First-principles data

PAt3O4 (space group P4/n) by r²SCAN+rVV10 -> magnetic moment 0.00 μB/atom
InMo(BO3)2 (space group C2/c) by r²SCAN -> magnetic moment 0.00 μB/atom
SrAgAl (space group Cmcm) by r²SCAN -> magnetic moment 0.00 μB/atom
Al2RhO5 (space group P4/mmm) by r²SCAN (remark: the magnetic order is undecided) -> magnetic moment 0.00 μB/atom
NiCo3Fe4 (space group Im-3m) by PBEsol -> magnetic moment 2.08 μB/atom
IrCuO4 (space group Cmmm) by r²SCAN -> magnetic moment 0.00 μB/atom
Mn21W2B6 (space group I4mm) by r²SCAN -> magnetic moment 0.00 μB/atom
Mg2O5S (space group I4_1/amd) by r²SCAN+U+rVV10 -> magnetic moment 0.00 μB/atom
IrMn2Si (space group I-4m2) by r²SCAN -> magnetic moment 0.00 μB/atom
Ca2OSe (space group Pmmn) by r²SCAN -> magnetic moment 0.00 μB/atom
Ni2Y2O5 (space group P-1) by r²SCAN+U -> magnetic moment 0.00 μB/atom
Ge3SiTe5 (space group R-3m) by r²SCAN+rVV10 -> magnetic moment 0.00 μB/atom
MnCl2 (space group Pnnm) by r²SCAN+rVV10 -> magnetic moment 0.00 μB/atom
NbGe2 (space group P6_222) by r²SCAN -> magnetic moment 0.00 μB/atom
LiGa4PbAs3 (space group P-43m) by r²SCAN -> magnetic moment 0.00 μB/atom
TlFeO2 (space group P21) by r²SCAN -> magnetic moment 0.00 μB/atom
Nb5N2 (space group P312) by r²SCAN -> magnetic moment 0.00 μB/atom
TlRbO2 (space group Fdd2) by r²SCAN -> magnetic moment 0.00 μB/atom
Mo2Cu2O5 (space group Pmma) by r²SCAN -> magnetic moment 0.00 μB/atom
MoV2Se6 (space group P-31m) by r²SCAN+rVV10 -> magnetic moment 0.00 μB/atom
HfBa2OS3 (space group I4/mmm) by r²SCAN -> magnetic moment 0.00 μB/atom
SrGePN3 (space group C2/m) by r²SCAN -> magnetic moment 0.00 μB/atom
AgCu2P2 (space group P-1) by r²SCAN+rVV10 -> magnetic moment 0.00 μB/atom
In2AgY2 (space group P2_1/m) by r²SCAN (remark: the magnetic order is undecided) -> magnetic moment 0.03 μB/atom
GaGePo (space group R-3m) by r²SCAN+rVV10 -> magnetic moment 0.00 μB/atom
BiPtSrCs3 (space group Pmn2_1) by r²SCAN -> magnetic moment 0.00 μB/atom
CoTe (space group C2/m) by r²SCAN -> magnetic moment 0.00 μB/atom
PdRb3O2 (space group P4_12_12) by r²SCAN (remark: the magnetic order is undecided) -> magnetic moment 0.17 μB/atom
BiGdO3 (space group P6_3cm) by r²SCAN (remark: the magnetic order is undecided) -> magnetic moment 0.47 μB/atom
TiNi2SiO6 (space group P2_1/c) by r²SCAN+U (remark: the magnetic order is undecided) -> magnetic moment 0.20 μB/atom
CuMn2LiAs2 (space group P4/nmm) by r²SCAN -> magnetic moment 0.00 μB/atom
GeAs2Se5 (space group C2) by r²SCAN+rVV10 -> magnetic moment 0.00 μB/atom